monoclinic Ge7Si5 (#8), P dopant on a Si site (P_{Si}) (site 1 of 5), 20% P; SCAN; calculated electronic gap between occupied and empty levels: 0.000 eV
orthorhombic Sr4Au4AsPBi2 (#44); DFT-PBEsol; calculated electronic gap between occupied and empty levels: 0.018 eV
monoclinic Cd5S3SeTe (#8), neutral Se-on-S antisite (Se_{S}) (site 2 of 3), 30-atom cell; DFT-PBEsol; calculated electronic gap between occupied and empty levels: 0.000 eV
monoclinic GeSiO4 (#5), P dopant on an O site (P_{O}) (site 2 of 5), 1 in 24; HSE06@PBE; calculated electronic gap between occupied and empty levels: 2.716 eV; total magnetic moment per cell: 1 μB; maximum local spin moment: 0.325 μB
tetragonal potassium metatantalate (KTaO3) (#123), N dopant on an O site (N_{O}) (site 1 of 2), under -1% of biaxial strain in the (001) plane, 1 in 18; PBE0@PBE; calculated electronic gap between occupied and empty levels: 2.455 eV; total magnetic moment per cell: 1 μB; maximum local spin moment: 0.241 μB
triclinic Sb4Se3Te3 (#2); optB88-vdW; calculated electronic gap between occupied and empty levels: 0.060 eV
monoclinic SnSi4C5 (#8), neutral Si self-interstitial (Si_{i}), 30-atom cell; DFT-PBE; calculated electronic gap between occupied and empty levels: 0.000 eV
trigonal W2S3Se (#156), neutral Se-on-W antisite (Se_{W}) (next to 6 S), 24-atom cell; DFT-HSE06; calculated electronic gap between occupied and empty levels: 0.649 eV